First-principles data

When the reaction Mo(CH2CHCH2)4* → Mo(CH2CHCH2)3* + CH2CHCH2* on Mo(110) precovered with 9.1 NH per nm² (1.75 nm² cell) is calculated with RPBE//rev-vdW-DF2 (remark: the layer has a lower arrangement that the search missed; any barrier to entering the layer is left out), the transition-state energy referenced to the vapor-phase reactant is 1.99 eV.

When the reaction Rh(C2H4)2(Cp)* → Rh(cyclo[CCHCHCHCH])(C2H4)2* + H* on Rh(211) precovered with 7.3 CO per nm² (1.78 nm² surface supercell) is calculated with rev-vdW-DF2 (remark: this method missed its lab check on clean surfaces' barriers), the transition-state energy referenced to the vapor-phase reactant is -1.12 eV.